formula & space group & case & functional & remark & result & measured \\
\hline
LiCaSb & P4/nmm & neutral Ca interstitial, under +1% of biaxial strain in the (001) plane (on the ordered crystal's own axes), 24-atom cell, from the pure elements & PBEsol & - & defect formation enthalpy ΔHf 2.63 eV & - \\
Bi & - & (11-20) film, about 14 Å thick, with Sn for the outermost Bi & PBE & - & work function 4.08 eV & - \\
Li3AsO4 & Pmn21, No. 31 & - & MACE-MPA-0+D3(BJ) (machine-learned potential) & - & volume 10.6 A^3/atom & - \\
Li5Sn2 & R-3m & - & SCAN & - & density of states within about 0.2 eV of the Fermi energy 0.167 states/eV per atom & - \\
ordered PdGe0.5Si0.5 & Pmn21, No. 31 & (100) face, film thickness 3.5 Å & PBEsol & - & work function 4.74 eV & - \\
Ga3Al2AsSb4 & Cm, No. 8 & - & PET-OMAD-S (machine-learned potential) & - & volume 27.5 A^3/atom & - \\
MoC & P63/mmc, No. 194 & Sn atom occupying a Mo lattice site (Sn_Mo), 1 out of 18 & PBE & doubtful: it includes the strain energy of another functional's geometry & energy of substitution 4.75 eV & - \\
IrPtSi2 & P21/m & (010) surface, 3.5 Å film & PET-OMAD-S (machine-learned potential) & - & surface energy per unit area 1.58 J m⁻² & - \\
anatase TiO2 & - & (110) face, film thickness 4.0 Å & PBE+U & - & electron affinity (EA) 3.72 eV & TiO2 (anatase, I41/amd): electron affinity 4.2 eV \\
Cu4Al3 & C2/m & - & PET-OMAD-S (machine-learned potential) & - & Hill shear modulus 47.48 GPa; isotropic Young's modulus in the Voigt–Reuss–Hill (VRH) scheme 125.8 GPa; Poisson's ratio (Voigt–Reuss–Hill average) 0.324; longitudinal sound velocity vl (polycrystalline) 5.424 km/s; vt (polycrystal) 2.766 km/s; θD^el 394.4 K & - \\
TlVO3 & Pbcm, No. 57 & H atom occupying an O lattice site (H_O) (site 3 of 3), 1 out of 24 & r2SCAN & doubtful: it includes the strain energy of another functional's geometry & energy of substitution 3.78 eV & - \\
β-tin-type InSb & I-4m2 & under -1% of biaxial strain in the (001) plane & LDA & - & density of states within about 0.4 eV of the Fermi energy 0.410 states/eV per atom & - \\
szomolnokite (H2FeSO5) & - & - & r2SCAN & not the ground state & highest spin moment of any atom 3.674 Bohr magnetons & - \\
GaN & Cmc21, No. 36 & Eu atom occupying a Ga lattice site (Eu_Ga), doped with 25% europium and biaxially strained by -1.2% in the (11-20) plane & revTPSS & - & total magnetic moment per cell 6 Bohr magnetons; highest spin moment of any atom 6.007 Bohr magnetons & - \\
Hg2ZnCdTe4 & I-42m, No. 121 & - & PBE & - & compression modulus 43 GPa & - \\
ordered Si0.5Ge0.5O2 & C2221, No. 20 & - & PBE & - & max. Γ phonon freq. (computed cell) 1078 cm^-1; mixing enthalpy with respect to P41212 GeO2 and P41212 SiO2 15.12 meV atom⁻¹ & - \\
PdTaNbS6 & Cm, No. 8 & free-standing 2D crystal, 2-layer-thick film & r2SCAN+D3(BJ) & - & work function 5.68 eV & - \\
Si2CGe & Pmn21, No. 31 & (100) face, film thickness 5.0 Å & r2SCAN & - & density of states within about 0.2 eV of the Fermi energy 0.412 states/eV per atom & - \\
ordered WS1.25Se0.75 & Cm, No. 8 & neutral Se-site vacancy (V_Se) (site 2 of 3), pure-element reservoirs, 24-atom supercell & r2SCAN+D3(BJ) & - & defect formation enthalpy ΔHf 3.14 eV & - \\
BaSr2Zr2SnO9 & Cmmm, No. 65 & - & MACE-MPA-0 (machine-learned potential) & - & max. Γ phonon freq. (computed cell) 765.9 cm^-1 & - \\
InGaAl2O6 & Cm, No. 8 & Cd atom occupying an In lattice site (Cd_In), 25% Cd doping & PBE & - & total magnetic moment per cell 1 Bohr magnetons; highest spin moment of any atom 0.110 Bohr magnetons & - \\
ordered In0.5Ga0.5S & R3m, No. 160 & free-standing 2D crystal, 2-layer-thick film & PBE+D3 & doubtful & E_vac − E_VBM 5.77 eV & - \\
Cd3Se2Te & P3m1, No. 156 & S atom occupying a Se lattice site (S_Se) (site 1 of 2), 1 out of 18 & r2SCAN & - & computed largest energy gap near the Fermi level 0.549 eV; computed E_LUMO − E_HOMO 0.549 eV & - \\
θ-Al2O3 & C2/m, No. 12 & (110) face, film thickness 8.6 Å & PBE & - & surface energy per unit area 1.79 J m⁻² & Al2O3 (phase not stated): mean surface energy 0.905 J/m² (face) \\